Task: estimate the rVV10 result for MgTiAuCu (space group F-43m) (on the lattice of MgTiAuAg).
Answer: DOS within ~0.2 eV of E_F 0.682 states/eV per atom and Fermi-surface average of v_F 3.391 10⁵ m/s

Task: estimate the GGA-PBEsol result for Al3Ga2P5 (space group C2, #5).
Answer: v_t (polycrystal) 3.973 km/s and Debye temperature (elastic) 481.9 K

Q: What does GGA-PBEsol give for CuInNi2 (space group P4/mmm, #123)?
A: The DOS within ~0.2 eV of E_F is 0.355 states/eV per atom, the Fermi-surface average of v_F is 4.282 10⁵ m/s, the VRH shear modulus G is 71.27 GPa, the polycrystalline Young's modulus (Hill) is 187.0 GPa, the elastic tensor component C11 is 231.6 GPa and the elastic tensor component C12 is 122.5 GPa.

Task: estimate the HSE result for AlMgSrZn (space group F-43m, #216) (at 1.5 GPa).
Answer: DOS within ~0.2 eV of E_F 0.280 states/eV per atom and Fermi-surface average of v_F 10.19 10⁵ m/s

Q: What does HSE06+D3(BJ) give for GeNb4Si3Te4 (space group I-42m, #121) (remark: doubtful: it includes the strain energy of another functional's geometry)?
A: The heat of formation is -0.57 eV/atom.

Q: What does PET-OMAD-S (machine-learned potential) give for BSi2Sb (space group I-42d)?
A: The incompressibility is 94 GPa.

Q: What does WC give for AlC2V4Zn (space group P-6m2, #187)?
A: The DOS within ~0.2 eV of E_F is 0.586 states/eV per atom.

Task: estimate the r²SCAN result for Al3CaOs2 (space group P4/mmm, #123).
Answer: DOS within ~0.2 eV of E_F 0.637 states/eV per atom